Computed values

Q: What does HSE06 hybrid DFT give for stannite Cu2CdGeSe4?
A: The calculated gap between the highest occupied and lowest unoccupied levels is 0.858 eV.

Q: What does DFT-LDA give for Ga substituting for Ge in Ge (space group R-3m) (under +1.6% of biaxial strain in the (111) plane, 12.5% Ga)?
A: The calculated gap between the highest occupied and lowest unoccupied levels is 0.000 eV.